Calculated properties

Al(CH2CHCH2)(N(CH3)2)(ads) → Al(CH2CHCH2)(ads) + N(CH3)2(ads) on IrAl(110) (Al/Ir-terminated) by RPBE//rev-vdW-DF2 => activation barrier from the adsorbed reactant 0.95 eV
a-InGaZnO4 at a low density of 5.53 g/cm³, O atom (of a hydroxyl; neighbours Zn at 1.87 Å (which has 4 O), Zn at 1.93 Å (4 O); H at 0.989 Å; 0.99 Å from the defect) at interstitial H (charge +1; as a hydroxyl; nearest metals Zn at 2.4 Å, Zn at 2.5 Å, Zn at 2.7 Å, In at 3.1 Å and Ga at 3.4 Å) by LAK on r2SCAN geometries (remark: such values missed their lab check; a learned potential made the glass; includes a lasting rearrangement of the glass; the sign means little, as η is near 1) => quadrupole coupling C_Q of ¹⁷O 4.81 MHz, field-gradient asymmetry η 0.98
Si-doped 180° (010) domain wall (Si on the Hf site) in the polar orthorhombic Pca2_1 phase of Hf0.5Zr0.5O2, with the tetragonal pattern kept and the polar layers in register, cations ordered in planes that alternate along c, at -2% biaxial strain across the polar axis, charge 0, defect at (0, 0, 0) of the non-polar parent's cell, one defect per 53 Å² of wall, wall moving with oxygen staying in its cation tetrahedron by LDA on r2SCAN+rVV10 geometries (remark: not checked against measurements) => barrier for the same area of wall without the defect 0.204 eV
hydrogen-passivated Si0.5Ge0.5(100)-2×1 surface (one H on each dimer atom), C atom (in C4H9O; bonded to 2 H and 2 C; one of 2 alike) of reacted butanal (turned into C4H9O (with H from the slab, on Si)), at a coverage of 0.82/nm² by r2SCAN on r2SCAN+rVV10 geometries (remark: one random arrangement of the alloy; other products may be lower) => Bader charge of C (ground state) -0.02 e, Bader charge of C (with the core hole, counting its charge) -1.09 e, adsorbate's gain of Bader electrons with the core hole (which overstates the charge transfer) 0.11, range of the initial-state C 1s shifts over the like atoms (highest less lowest) 0.11 eV
hcp Ru(0001) / 7 atomic planes of bcc Ta(110) / hcp Ru(0001) junction, stack listed bottom to top, 11:9:11 surface unit cells, maximum strain 0.1%, twist between close-packed rows of successive crystals 5° then 5° by LAK + Landauer transport (remark: the same calculation in r2SCAN missed its lab check on sharp joins of pure metals; an idealized interface) => specific resistance 1.35 fΩ m², mean electron reflection probability 69.7 %, Landauer conductance per area 0.5142 ×10¹⁵ S/m²
the reaction Hf(N(CH3)2)2(NH3)* → Hf(N(CH3)2)(NH3)* + N(CH3)2* on Hf/N-terminated HfN(100) by harmonic transition-state theory on optB88-vdW//rev-vdW-DF2 (remark: the same calculation in rev-vdW-DF2 missed its lab check on barriers; the program warned about an electronic state) => log10 of the forward rate constant in s⁻¹ (200 °C) -1.4, log10 of the forward rate constant in s⁻¹ (300 °C) 1.2, log10 of the forward rate constant in s⁻¹ (400 °C) 2.9
interstitial fluorine in amorphous indium zinc oxide (In:Zn = 1:5), fluoride site at q = -1, bond lengths F–Zn 1.94 Å and F–In 2.31 Å, EF at the CBM, referenced to ½F2 by hybrid DFT (HSE06) (remark: a learned potential made the glass; not checked against measurements; one site in one model) => formation energy (charge -1) -3.34 eV
fluorinated monoclinic HfO2(-111) surface at a F coverage of 18.3 nm⁻², ligand transfer F* + SiHCl(CH3)2 → Cl* + SiHF(CH3)2, which hands Cl to a top Hf atom (originally bonded to 5 F and 3 O), 1.31 nm² slab cell by r2SCAN+rVV10 (remark: the starting site has a lower form; the surface is metastable, as it has a lower form) => Bader charge of the reacting F atom at the transition state -0.84 e, Bader charge of the reacting Si atom at the transition state 2.86 e, Bader charge of the reacting Cl atom at the transition state -0.65 e
the aqueous cleavage of the Ge-H bond of Ge(GeH3)(OH)2-H (a cluster model of germanium) by water, 3 further explicit waters, in pure water, associative path by LC-ωPBE-D3(BJ)/SMD//B3LYP-D4 (remark: this method missed its lab check) => Gibbs energy of the reactant complex relative to the separated reactants (25 °C) 12.3 kJ/mol, Gibbs energy of the intermediate relative to the separated reactants (adduct, 25 °C) 104.8 kJ/mol, Gibbs energy of the second transition state relative to the separated reactants (Ge-H breaks and H transfer, 25 °C) 151.4 kJ/mol, Gibbs energy of the product complex relative to the separated reactants (25 °C) -0.9 kJ/mol
intermediate (INT) along the aqueous-phase pathway for Si–O bond breaking by the OH⁻ anion in the Si(OH)3-OSi(OH)F2 cluster model of SiO2, 3 further explicit waters, etchant at 1 mol/L, associative path; at this point: adduct by B3LYP-D4/C-PCM => Si-O distance (bond to the leaving group) 1.786 Å
gallium zinc oxide (amorphous, 1 Ga per 2 Zn), Ga atom (with a share of the trapped electrons; neighbours O at 1.90, 2.01 and 2.06 Å; nearest metal Zn at 2.57 Å; 1.47 Å from the defect) at an O vacancy (charge 0; the missing O was bonded to 1 Ga and 2 Zn; nearest metals Ga at 1.5 Å, Zn at 1.6 Å, Zn at 2.0 Å, Ga at 3.1 Å and Zn at 3.6 Å) by LAK ΔSCF on r2SCAN geometries (remark: not checked against measurements; a learned potential made the glass) => core-level Ga 2p binding-energy shift (relative to its element's mean in the defect-free film) -0.01 eV
interstitial O at the asymmetric 53° grain boundary (12 -10 -2 3)/(-4 -6 10 13) in hcp Ru, site ranked 1 of 161 from the most stable by a learned potential, 0.77 solute atoms per nm² by PBEsol + Landauer transport (remark: the same calculation in r2SCAN missed its lab check on pure metals' clean boundaries) => specific resistance added to the clean boundary's 0.038 fΩ m², specific resistance 0.825 fΩ m², mean electron reflection probability (incident from the (12 -10 -2 3) grain) 53.0 %, mean electron reflection probability (incident from the (-4 -6 10 13) grain) 60.1 %, Landauer conductance per area 0.6854 ×10¹⁵ S/m²
layered hexagonal (held flat) AlN with Cr on 41.7% of the cation sites, stress-free, one quasi-random Al28Cr20N48 cell by DFT (PBEsol) (remark: not checked against measurements; an electronic state is unsure; a structure has almost no gap, so the k-mesh may be too coarse; sensitive to the k-mesh or electronic state) => energy relative to the wurtzite phase 2.1 meV per formula unit
gaseous [Bi(OH)3]2 by PBE0-D3(BJ) => dipole moment 4.28 D, HOMO energy -7.65 eV, calculated HOMO-LUMO gap 6.53 eV, zero-point energy 214.0 kJ/mol, standard entropy at 298 K 504 J/(mol K), harmonic wavenumber of the strongest infrared band 3596 cm-1
reaction step from MoOF4* and SiH3* to MoOF3* and SiH3F* on the Mo(110) facet by harmonic transition-state theory on optB88-vdW//rev-vdW-DF2 (remark: the same calculation in rev-vdW-DF2 missed its lab check on barriers) => log10 of the forward rate constant in s⁻¹ (200 °C, per site at unit coverages) 7.9, log10 of the forward rate constant in s⁻¹ (300 °C, per site at unit coverages) 8.7, log10 of the forward rate constant in s⁻¹ (400 °C, per site at unit coverages) 9.3, log10 of the backward rate constant in s⁻¹ (300 °C, per site at unit coverages) 2.3
isolated neutral Li–Ca atom pair, lowest-energy spin-unrestricted solution found by scalar-relativistic Hartree-Fock (remark: unlike r2SCAN's) => net number of unpaired spins (1.6 Å apart) 1